## W monomer on Cu(111) with a quarter of the first-layer atoms replaced by Ni
transition-state theory on RPBE with r2SCAN+rVV10's prefactor results
remark: not checked against measurements; the added element's arrangement is assumed; the prefactor is assumed, and may be tenfold off
rate per path of exchange with a surface atom (25 °C): 0.17 s⁻¹
rate per path of exchange with a surface atom (100 °C): 68 s⁻¹
rate per path of exchange with a surface atom (250 °C): 65000 s⁻¹
rate per path of exchange with a surface atom (400 °C): 2.9e+06 s⁻¹

## reaction SiH3Cl* → SiH3* + Cl* on Si-terminated PtSi(011) (axes b < a < c) precovered with 15.8 Si per nm², in-plane cell area 1.58 nm²
r2SCAN+rVV10//rev-vdW-DF2 results
remark: the same calculation in rev-vdW-DF2 missed its lab check on clean surfaces' barriers; the search may have missed a lower arrangement of the layer; it binds differently on the clean surface
energy of the transition state less that on the clean surface, both relative to the gas: 0.00 eV